{"compound": "ZrAsBr", "system": "S substituting for Br in a sheet, 1 in 12", "method": "LDA", "lattice constant a [Å]": 3.713, "height between the outermost atoms [Å]": 3.270, "mean distance from the doped site to its 3 nearest neighbours [Å]": 2.539, "change in area per atom [%]": -1.213}
{"compound": "In2AlScO6", "space_group": "R3, rhombohedral", "method": "PBE", "remark": "doubtful", "hole mass (harmonic mean over directions) [m_e]": 1.554}
{"compound": "ZrHfN2", "space_group": "P-3m1, trigonal", "system": "neutral Zr(Hf) defect, 32-atom cell", "method": "PBEsol", "mean outward shift of the defect site's first shell of neighbours [Å]": 0.021, "largest shift of a host atom [Å]": 0.021}
{"compound": "hexagonal nickel(II) telluride(11-20) slab", "system": "6.0 Å film", "method": "PBEsol", "mean distance to the nearest neighbour [Å]": 2.506, "distance between the film's outermost nuclei [Å]": 4.033, "shortest distance between two atoms [Å]": 2.480}
{"compound": "Fe3Co2", "space_group": "Fmmm", "system": "(010) surface, 7.9 Å film", "method": "PBEsol", "remark": "doubtful", "density of states within about 0.2 eV of the Fermi level [states/eV per atom]": 0.834, "spin polarisation near the Fermi level [%]": -60.23}
{"compound": "LiNbO3-type ZnGeO3", "space_group": "R3c", "system": "Bi substituting for Zn, 12.5% Bi", "method": "r²SCAN", "calculated widest gap near the Fermi level [eV]": 1.645, "calculated gap between filled and empty levels [eV]": 0.000}
{"compound": "GeBiSbSe4", "space_group": "R3m, rhombohedral", "system": "freestanding sheet, 1 layer", "method": "r2SCAN+rVV10", "cleavage energy [J/m²]": 0.36}
{"compound": "VTaO5(010) slab", "space_group": "P21/m, monoclinic", "system": "3.7 Å film", "method": "PET-MAD-S 1.6 (machine-learned potential)", "surface energy [J/m²]": 0.56}